First-principles data

Within scalar-relativistic LDA, an isolated neutral Mg–Sc atom pair (lowest-energy electronic solution found, vs. two non-interacting atoms) (remark: not checked against measurements) is found to have an interaction energy at a separation of 0.15 Å of 9007.5 eV, an interaction energy at a separation of 0.2 Å of 5167.9 eV, an interaction energy at a separation of 0.25 Å of 3237.5 eV, an interaction energy at a separation of 0.3 Å of 2189.4 eV, an interaction energy at a separation of 0.35 Å of 1569.8 eV and an interaction energy at a separation of 0.4 Å of 1125.6 eV.
Within scalar-relativistic Hartree-Fock, an isolated neutral Zn–I atom pair (lowest-energy electronic solution found, vs. two non-interacting atoms) (remark: not checked against measurements) is found to have an interaction energy at a separation of 0.7 Å of 759.0 eV, an interaction energy at a separation of 0.8 Å of 462.8 eV, an interaction energy at a separation of 0.9 Å of 282.0 eV, an interaction energy at a separation of 1 Å of 173.7 eV, an interaction energy at a separation of 1.1 Å of 109.4 eV and an interaction energy at a separation of 1.2 Å of 70.52 eV.